DFT results

BaRuSn [No. 129] / r2SCAN+rVV10 / volume per atom: 28.4 Å³/atom
La₂ZrTe₄Se [No. 62] / r2SCAN+rVV10 / volume per atom: 29.3 Å³/atom
Ba6Ge14OsSi9O54 [Pm] / r2SCAN meta-GGA / volume per atom: 13.6 Å³/atom
InZrF₇ [No. 14] / r2SCAN meta-GGA / volume per atom: 13.8 Å³/atom
Cd₂P₅ [No. 216] / r2SCAN meta-GGA / volume per atom: 22.1 Å³/atom
Co2NiBe3 [P-3m1] / r2SCAN meta-GGA / volume per atom: 8.5 Å³/atom
Ba₂Cd₂As₂S [No. 166] / r2SCAN+rVV10 / volume per atom: 28.8 Å³/atom
6H-perovskite Ba₃ZrIr₂O₉ / r2SCAN meta-GGA / volume per atom: 13.9 Å³/atom
Ca7Cu8MgN8 [I-4m2] / r2SCAN meta-GGA / volume per atom: 14.8 Å³/atom
WRu7 [P-6m2] / r2SCAN meta-GGA / volume per atom: 13.8 Å³/atom
CsPd₄Te₂ [No. 65] / r2SCAN meta-GGA / volume per atom: 25.4 Å³/atom
Ti₆NiPd [No. 99] / r2SCAN meta-GGA / volume per atom: 15.8 Å³/atom